Simulation summary

Within LDA, HfIr3 (Pm-3m) (remark: without LO-TO splitting) is found to have an ω$_{max}$(Γ) of 182 cm⁻¹. Within LDA, monoclinic AlSi$_{2}$Y$_{2}$ (#12) is found to have a density of states within about 0.4 eV of the Fermi energy of 0.468 states/eV per atom. Within PBEsol+SOC, tetragonal LaPt$_{2}$Zn$_{2}$ (#123) is found to have a calculated VBM–CBM gap of 0.00 eV. tetragonal La$_{2}$Sr (#139) was studied in PET-OMat-S (machine-learned potential), where its formation energy per atom equals 0.06 eV per atom. monoclinic Ba$_{2}$LaNbO$_{6}$ (#12) (+1% [100] uniaxial strain) was studied in PET-MAD-S 1.6 (machine-learned potential), where its strain energy equals 0.718 meV/atom and its σ (uniaxial, tension positive) equals 1.423 GPa. Within r²SCAN, monoclinic CGeSi$_{6}$Sn$_{4}$ (#5) (-1.2% equibiaxial strain in (001)) is found to have a mean atomic volume of 22.4 Å³ per atom. tetragonal Ga$_{3}$RuSr (#107) was studied in rev-vdW-DF2 (remark: doubtful: it includes the strain energy of another functional's geometry), where its formation energy per atom equals -0.32 eV per atom. monoclinic CdHg$_{2}$S$_{4}$Zn (#8) (-0.5% [100] uniaxial strain) was studied in Stillinger-Weber (force field) (remark: without LO-TO splitting), where its ω$_{max}$(Γ) equals 425 cm⁻¹.